Simulation summary

wurtzite GaN (space group P63mc), F on N's site next to In on Ga's site, charge +1, spin 1/2, about Cs symmetry, nucleus: Ga with 4 N at 1.93 to 1.97 Å, 5.52 Å from the atom with the most spin, mean of 2 alike / HSE (remark: this charge is never the stable one; the isotropic part lacks core polarization) / ⁶⁹Ga A-tensor eigenvalue of least magnitude: 19.6 MHz / intermediate-magnitude principal value of the ⁶⁹Ga hyperfine tensor: 19.8 MHz / gallium-69 hyperfine parameter along the principal axis of strongest coupling: 23.1 MHz